## Bi2Sn3P6 (#160), at the lattice parameters of Bi2Sn3As6
r2SCAN results
average nearest-neighbor distance: 2.728 Å
average first-shell bond length around the P site: 2.832 Å